PBEsol predicts that Ga2Al2N3Sb (R3m) (remark: without LO-TO splitting) has an ω$_{max}$(Γ) of 737 cm-1.